Q: What does r²SCAN on r²SCAN+rVV10 geometries give for a free film of layered hexagonal (P63/mmc) GaN (bare, from bulk and surface energies alone) (remark: the same calculation in r2SCAN+rVV10 missed its lab check; rough under about 2 nm)?
A: The thickness below which it is more stable than the wurtzite (P63mc) phase (at that phase's density) is 0.84 nm.